a free-standing (110) film of 16 cation layers cut from monoclinic (P21/c) HfO2, bare
functional: r²SCAN+rVV10
remark: not checked against measurements
γ$_{surf}$ (mean of both faces): 1.9 J m-2
energy with respect to the bulk monoclinic (P21/c) phase: 281.1 meV per cation
unsigned vacuum potential jump ΔV$_{vac}$ between opposite faces: 0.00 eV

polar o-phase (Pca21) ZrO$_2$ (001) film with 6 layers of metal ions and vacuum on both sides, c as polar axis, positive polar surface functionalized with OH⁻ and negative one with H⁺, areal density 1 per 27 Å² each
functional: r²SCAN on r²SCAN+rVV10 geometries
remark: not checked against measurements
γ$_{surf}$ (mean of both faces, relative to the crystal and free H2O at 0 K): 1.2 J m-2
ΔE vs. bulk m-phase (P21/c) and free H$_2$O at 0 K: 391.9 meV per cation
ΔE$_{bulk}$ of the parent phase relative to the m-phase (P21/c): 50.0 meV per cation